{"formula": "In3S4", "sg": "C2/m", "xc": "HSE06", "computed bandgap energy [eV]": 0.00}
{"formula": "CrZr2NbN4", "sg": "I-4m2", "xc": "r2SCAN", "computed bandgap energy [eV]": 0.00}
{"formula": "Lu₄ZrSn₃O₁₄", "sg": "R3̄m", "xc": "PBEsol", "remark": "doubtful", "mh* (harmonic average over directions) [m₀]": 1.127}
{"formula": "C₄H₇I₂NTe₂", "sg": "Cc", "case": "+2.4% axial strain in the [001] direction", "xc": "SevenNet-l3i5 (machine-learned potential)", "mean atomic volume [Å^3/atom]": 20.0}
{"formula": "VNb₂WSe₈", "sg": "Pmm2", "xc": "rVV10", "D(E) averaged from about 0.4 eV below to about 0.4 eV above EF [states/eV per atom]": 0.467, "Voigt–Reuss–Hill shear modulus [GPa]": 23.52, "VRH Young's modulus [GPa]": 60.22, "largest local magnetic moment (spin contribution) [μ_B]": 1.164, "Poisson's ratio (Voigt–Reuss–Hill average)": 0.280}
{"formula": "AlGaTe2", "sg": "Cm", "xc": "r²SCAN+D3(BJ)", "mean atomic volume [Å^3/atom]": 30.9}
{"formula": "CuIn₃Sb₂Te₂", "sg": "P4̄m2", "xc": "PET-OMAD-S (machine-learned potential)", "bulk modulus B [GPa]": 45}
{"formula": "Ti₆IrCo", "sg": "I4/mmm", "xc": "MACE-MPA-0 (machine-learned potential)", "ΔHf [eV atom⁻¹]": -0.36}
{"formula": "ordered HfS₀.₅Se₁.₅", "sg": "Pm", "xc": "rev-vdW-DF2", "ΔHf [eV atom⁻¹]": -1.44}
{"formula": "PdPt2Si4", "sg": "R-3m", "xc": "r2SCAN", "mean atomic volume [Å^3/atom]": 15.9}
{"formula": "K₂NaGeOF₅", "sg": "I4mm", "xc": "LDA+U", "computed bandgap energy [eV]": 3.18}
{"formula": "Fe₂InSi", "sg": "P4/mmm", "xc": "r2SCAN", "remark": "doubtful: it relaxed to a cell whose proportions differ from the given one's by over 8%", "polycrystalline longitudinal sound velocity [km/s]": 5.120, "S-wave velocity of the polycrystalline material [km/s]": 2.639, "Debye temperature from elastic constants [K]": 367.5}
{"formula": "Zr₂PtRu₃Si₄", "sg": "P4̄m2", "xc": "PBEsol", "D(E) averaged from about 0.2 eV below to about 0.2 eV above EF [states/eV per atom]": 0.636}
{"formula": "SiO2", "sg": "P6322", "case": "-2.4% uniaxial strain along [0001]", "lab value": "SiO2 (amorphous): electron mass = 0.5 m_e (film, tunnelling effective mass, thermally grown thin oxide, Fowler-Nordheim tunnelling)", "xc": "r²SCAN+D4", "average electron effective mass [m₀]": 0.57}
{"formula": "ordered PbSe₀.₇₅Te₀.₂₅", "sg": "R3m", "xc": "evGW0@r²SCAN", "computed minimum direct band gap [eV]": 1.810}
{"formula": "HfTiP", "sg": "P-62m", "case": "+0.5% uniaxial strain along [11-20]", "xc": "r2SCAN", "mean atomic volume [Å^3/atom]": 16.0}
{"formula": "Ag3RhCo6", "sg": "P3m1", "case": "on the lattice of Ir3RhCo6", "xc": "HSE06", "D(E) averaged from about 0.2 eV below to about 0.2 eV above EF [states/eV per atom]": 0.320, "spin polarization ratio near the Fermi energy [%]": -21.44, "largest local magnetic moment (spin contribution) [μ_B]": 2.276}
{"formula": "ordered GaP₀.₄As₀.₆", "sg": "I4̄m2", "xc": "PET-MAD-S 1.6 (machine-learned potential)", "ΔHf [eV atom⁻¹]": -0.47}
{"formula": "SrGeOSe₂", "sg": "P2₁2₁2₁", "xc": "r²SCAN+rVV10", "mean atomic volume [Å^3/atom]": 24.1}
{"formula": "Ta₈Nb₂Pd", "sg": "C2/m", "xc": "vdW-DF3-opt1", "computed bandgap energy [eV]": 0.00}
{"formula": "Sb₂TeO₆", "sg": "Aea2", "xc": "MACE-MPA-0+D3(BJ) (machine-learned potential)", "remark": "without LO-TO splitting", "top zone-centre optical mode [1/cm]": 714}
{"formula": "cubic SrTiO₃", "case": "shear strain of +3% between the [001] and [110] directions", "xc": "PBEsol", "mh* (harmonic average over directions) [m₀]": 1.114, "median optical transition energy E_med [eV]": 5.460, "strain energy [meV atom⁻¹]": 3.797, "shear stress τ [GPa]": 3.422}
{"formula": "MgGeP₂", "sg": "Amm2", "xc": "PBEsol", "mean atomic volume [Å^3/atom]": 22.3}
{"formula": "Ba₂IrAu", "sg": "R3m", "case": "-2.4% (0001) biaxial strain", "xc": "LDA", "remark": "doubtful: the average over energy may be far from the value at the Fermi level itself, and can even change the other way", "D(E) averaged from about 0.2 eV below to about 0.2 eV above EF [states/eV per atom]": 0.744}
{"formula": "LaMoN₃", "sg": "Ama2", "xc": "PET-OMAD-S (machine-learned potential)", "mean atomic volume [Å^3/atom]": 16.7}
{"formula": "Ag₂InGa₄", "sg": "C2/m", "xc": "PBEsol", "computed bandgap energy [eV]": 0.00}
{"formula": "RuPd₄NiSi₃", "sg": "Amm2", "xc": "MACE-MPA-0 (machine-learned potential)", "mean atomic volume [Å^3/atom]": 13.6}
{"formula": "Cs2SiF6", "sg": "Fm-3m", "case": "-2% biaxial strain in the (111) plane", "xc": "GW (G0W0@PBEsol)", "computed bandgap energy [eV]": 10.83}
{"formula": "tetragonal MoB", "case": "+3% strain along [001], no Poisson relaxation", "xc": "PET-OMat-S (machine-learned potential)", "strain energy [meV atom⁻¹]": 12.77, "stress along the uniaxial loading direction (positive for tension) [GPa]": 12.38}
{"formula": "Ti2WAl2", "sg": "C2/m", "xc": "HSEsol", "computed bandgap energy [eV]": 0.00}
{"formula": "B2 NiTi", "sg": "Pm-3m", "xc": "PBEsol", "remark": "doubtful: two programs disagree under PBEsol", "589 nm refractive index": 3.006, "imaginary refractive index (193 nm)": 1.678}
{"formula": "Ti₆C₃S₂", "sg": "C2/m", "xc": "MACE-MPA-0 (machine-learned potential)", "mean atomic volume [Å^3/atom]": 13.1}